r2SCAN+rVV10 predicts that Mg<sub>8</sub>TcSn<sub>7</sub>Sb<sub>16</sub> (space group P-4, no. 81) has a net magnetic moment of 0.00 μB/atom.
DFT-r2SCAN gives strontium metatantalate (SrTa<sub>2</sub>O<sub>6</sub>) (space group I4/mmm, no. 139) a bulk modulus of 217 GPa.
DFT-r2SCAN predicts that Zn<sub>23</sub>Cr<sub>7</sub>TiSnN<sub>32</sub> (space group Cm, no. 8) has a formation energy of -0.29 eV/atom.
DFT-PBEsol predicts that SrNiCu (space group P-3m1) has a volume of 22.5 Å³/atom.
DFT-r2SCAN gives Rb<sub>2</sub>CdO<sub>2</sub> (space group Pbcn, no. 60) a theoretical band gap of 1.82 eV.
DFT-r2SCAN gives Rh<sub>2</sub>CuBi<sub>6</sub> (space group Cm, no. 8) a bulk modulus of 39 GPa.
DFT-r2SCAN gives NaSr<sub>5</sub>Zn<sub>6</sub>O<sub>12</sub> (space group Pm, no. 6) a formation energy of -2.14 eV/atom.
DFT-r2SCAN gives ThZr<sub>2</sub>O<sub>6</sub> (space group P-31m, no. 162) a formation energy of -3.77 eV/atom.